Calculated properties

Q: What does HSE06 hybrid DFT give for C on O's site next to Ga on Si's site in alpha-quartz SiO2 (space group P3221) (charge -1, spin 1, about C1 symmetry, nucleus: Si with 3 O at 1.62 to 1.63 Å and 1 C at 1.77 Å, 1.77 Å from the atom with the most spin) (remark: the isotropic part lacks core polarization)?
A: The weakest principal silicon-29 hyperfine coupling is 17.2 MHz, the intermediate-magnitude principal value of the ²⁹Si hyperfine tensor is 20.2 MHz and the ²⁹Si principal hyperfine coupling constant of largest magnitude is 25.1 MHz.

Task: estimate the PBE0-D3(BJ)//ωB97X-D3(BJ) result for the gas-phase dissociative ionization e⁻ + Mo(C4H6)(CO)2 → Mo(CO)2 + 1,3-C4H6⁺ + 2 e⁻ (ligand: butadiene) (remark: not checked against measurements; a ground state's spin is unsure).
Answer: thermodynamic threshold energy at 0 K 11.72 eV

Q: What does r2SCAN+rVV10 give for the ligand transfer F* + AlCl(CH3)2 → Cl* + AlF(CH3)2, which hands Cl to a top La atom (originally bonded to 9 F) on LaF3(0001) (1.33 nm² cell)?
A: The zero-point correction to the adsorption energy before reaction is 0.05 eV and the zero-point energy correction to the reaction energy, from separated reactants to separated products is 0.01 eV.

Task: estimate the r2SCAN meta-GGA result for a Ga atom (bonded to 5 O; to 4 O without the defect; 3.23 Å from the defect) at an O vacancy holding one H (charge -1; as H on metal; the missing O was bonded to 3 In and 1 Zn; nearest metals In at 2.2 Å, In at 2.2 Å, Zn at 2.3 Å, In at 2.3 Å and Ga at 3.2 Å) in a-In–Ga–Zn–O with cation ratio In:Ga:Zn = 4:2:3 (remark: not checked against measurements; a learned potential made the glass; it may ionize in a larger cell; metals trap two of the electrons, and in HSE06 such forms are almost never as stable as charge +1; without the cell's charged background, about 0.2 eV higher per unit of positive charge; with the core hole its sign may differ).
Answer: initial-state Ga 1s core-level binding energy shift relative to the Ga average in the defect-free film -0.16 eV and Ga 1s binding energy shift without final-state effects, relative to the same atom in the absence of the defect -0.16 eV